Calculated properties

## SnAgAu₂ [Amm2, No. 38]
PBEsol results
lowest optical phonon at the zone centre (negative if imaginary): 44.26 cm⁻¹

## ZrS₂, two-dimensional crystal, uniaxial Δa/a0 = -1.5%, with a the shortest lattice vector
WC results
lowest optical phonon at the zone centre (negative if imaginary): 153.3 cm⁻¹

## TiK₂As₂ [Ibam, No. 72]
r2SCAN results
lowest optical phonon at the zone centre (negative if imaginary): 60.53 cm⁻¹

## Li₂SbVO₆ [R3̄, No. 148], lattice parameters set to Li₂SbNbO₆ values
PBEsol results
lowest optical phonon at the zone centre (negative if imaginary): 58.47 cm⁻¹

## Mg₃SbBi [P3m1, No. 156], biaxially strained by +1.6% in the (0001) plane, cell otherwise fixed
MACE-MPA-0 (machine-learned potential) results
lowest optical phonon at the zone centre (negative if imaginary): 52.94 cm⁻¹

## NaLiSiH6 [F-43m], -0.5% uniaxial strain along [111]
PET-OMAD-S (machine-learned potential) results
lowest optical phonon at the zone centre (negative if imaginary): -147.6 cm⁻¹

## wurtzite CdS [P6₃mc, No. 186], uniaxial strain ε = +2% along [112̄0]
Stillinger-Weber (force field) results
lowest optical phonon at the zone centre (negative if imaginary): 95.61 cm⁻¹

## SnCdS₂ [R3m, No. 160], uniaxial strain ε = -0.75% along [11̄00]
PBE+D3(BJ) results
lowest optical phonon at the zone centre (negative if imaginary): 36.52 cm⁻¹

## Y3Sc4N7 [R-3m], R-3m order with 43% unlike pairs
PBEsol results
lowest optical phonon at the zone centre (negative if imaginary): 81.48 cm⁻¹

## SnRbF₃ [Pm3̄m, No. 221]
SevenNet-l3i5 (machine-learned potential) results
lowest optical phonon at the zone centre (negative if imaginary): -116.7 cm⁻¹

## Ru2WVO8 [Cmmm]
SevenNet-l3i5 (machine-learned potential) results
lowest optical phonon at the zone centre (negative if imaginary): 87.56 cm⁻¹

## AlBN2 [P3m1], at 8 GPa
LDA results
lowest optical phonon at the zone centre (negative if imaginary): 304.9 cm⁻¹
mean electronic relative permittivity: 4.811